Calculated properties

DFT (r2SCAN) run on rutile GeO2 (P42/mnm), vacancy of Ge next to a vacancy of O (remark: the host may rearrange around v_Ge–v_O(+1); v_Ge–v_O can rearrange into a lower defect) finished: (−/+) defect level above the top of the valence band = 0.23 eV
hybrid DFT (HSE06) run on carbon (Fd-3m, No. 227), S_C-S_C (remark: S_C–S_C(+3) may not be converged) finished: (2+/3+) defect level above the top of the valence band = 0.19 eV, (2+/3+) defect level below the bottom of the conduction band = 5.11 eV
hybrid DFT (HSE06) run on yttrium monosilicate (P21/c, No. 14), Fe_Y center, site multiplicity 4, Wyckoff letter e, coordinates 0.03 0.13 0.23 finished: (2−/−) defect level above the top of the valence band = 5.86 eV, (2−/−) defect level below the bottom of the conduction band = 0.66 eV
hybrid DFT (HSE06) run on WLi4O5 (P-1, No. 2), vanadium at the Li position, 2i Wyckoff site with reduced coordinates (0.07, 0.19, 0.7) (remark: further charges may be stable) finished: (−/+) defect level above the top of the valence band = 4.03 eV, (−/+) defect level below the bottom of the conduction band = 1.03 eV, (2−/−) defect level above the top of the valence band = 4.54 eV, (2−/−) defect level below the bottom of the conduction band = 0.52 eV, (3−/2−) defect level above the top of the valence band = 4.89 eV, (3−/2−) defect level below the bottom of the conduction band = 0.17 eV
hybrid DFT (HSE06) run on tetragonal stannous oxide, Ga_Sn-N_O finished: (2−/0) defect level above the top of the valence band = 0.59 eV, (2−/0) defect level below the bottom of the conduction band = 0.02 eV
r²SCAN+rVV10 with HSE06 band edges run on LaSb3Te6 (P21/m), La vacancy finished: (−/0) defect level above the top of the valence band = 0.01 eV, (−/0) defect level below the bottom of the conduction band = 0.83 eV, (3−/−) defect level above the top of the valence band = 0.17 eV, (3−/−) defect level below the bottom of the conduction band = 0.66 eV
hybrid DFT (HSE06) run on BaSrZn2O2Se2 (P3m1), Zn vacancy, site 1c at 2/3 1/3 0.77 finished: (3+/4+) defect level above the top of the valence band = 0.05 eV, (3+/4+) defect level below the bottom of the conduction band = 3.09 eV, (2+/3+) defect level above the top of the valence band = 0.15 eV, (2+/3+) defect level below the bottom of the conduction band = 2.99 eV, (0/2+) defect level above the top of the valence band = 0.74 eV, (0/2+) defect level below the bottom of the conduction band = 2.40 eV
hybrid DFT (HSE06) run on monoclinic HfO2 (P21/c), Nb on Hf's site finished: (0/+) defect level above the top of the valence band = 3.52 eV, (0/+) defect level below the bottom of the conduction band = 2.19 eV, (−/0) defect level above the top of the valence band = 4.28 eV, (−/0) defect level below the bottom of the conduction band = 1.44 eV
hybrid DFT (HSE06) run on ordered Hg0.5Cd0.5Te (P3m1, No. 156), In_Cd center finished: (0/+) defect level above the top of the valence band = 0.61 eV, (0/+) defect level below the bottom of the conduction band = 0.00 eV
r²SCAN with HSE06 band edges run on wurtz-stannite SnCdLi2S4, F_S center, crystallographic site 2a located at 0, 0.34, 0.11 (remark: further charges may be stable) finished: (−/+) defect level above the top of the valence band = 1.97 eV, (−/+) defect level below the bottom of the conduction band = 1.10 eV
hybrid DFT (HSE06) run on 1T-titanium(IV) sulfide, N_S center finished: (−/0) defect level above the top of the valence band = 0.00 eV, (−/0) defect level below the bottom of the conduction band = 0.62 eV
DD-RSH-CAM run on cubic magnesium germanide, Ga_Ge center finished: (−/0) defect level above the top of the valence band = 0.02 eV, (−/0) defect level below the bottom of the conduction band = 0.46 eV
r²SCAN+rVV10 with HSE06 band edges run on In2GeSe (I-42d, No. 122), N_Ge center (remark: further charges may be stable) finished: (0/+) defect level above the top of the valence band = 0.48 eV, (0/+) defect level below the bottom of the conduction band = 0.00 eV
hybrid DFT (HSE06) run on beta-Ga2O3 (C2/m), Al on Ga's site next to Fe on Ga's site finished: (0/+) defect level above the top of the valence band = 0.63 eV, (0/+) defect level below the bottom of the conduction band = 3.55 eV, (−/0) defect level above the top of the valence band = 3.77 eV, (−/0) defect level below the bottom of the conduction band = 0.41 eV
hybrid DFT (HSE06) run on monoclinic zirconium oxide (P21/c, No. 14), Si_Zr-Ti_Zr finished: (0/+) defect level above the top of the valence band = 0.81 eV, (0/+) defect level below the bottom of the conduction band = 4.40 eV, (−/0) defect level above the top of the valence band = 3.63 eV, (−/0) defect level below the bottom of the conduction band = 1.58 eV
DD-RSH-CAM run on Cd8Te7Se (F-43m), interstitial H finished: (−/+) defect level above the top of the valence band = 1.46 eV, (−/+) defect level below the bottom of the conduction band = 0.33 eV